Compound & Space group & System & Method & Displacement of the Y atom from the lattice site (charge +1) [Å] \\
\hline
HfZrO4 & Cmmm & Y on Hf's site & DD-RSH-CAM & 0.11 \\